Calculated properties

Task: estimate the DFT (PBEsol) result for ordered NiGe₀.₅Si₀.₅ (P2₁/m) (at 5 GPa).
Answer: lattice parameter a 5.140 Å, unit-cell edge length b 3.391 Å, lattice constant c 5.567 Å, mass density 7.466 g/cm^3, nearest-neighbor distance averaged over all atoms 2.276 Å and shortest bond length from Si to its first coordination sphere 2.250 Å

Q: What does DFT-LDA give for WNb₂ (P3̄m1)?
A: The lowest zone-center optical phonon frequency (negative if imaginary) is 151.0 1/cm.